Task: estimate the PBE+D3(BJ) result for monoclinic Se4SnTi (C2/m).
Answer: average interlayer spacing 5.810 Å